DFT results

With PET-MAD-S 1.6+D3(BJ) (machine-learned potential), we obtain for the (11-20) surface of YAlN2 (space group R-3m) (4.8 Å film) a surface energy of 2.62 J/m2.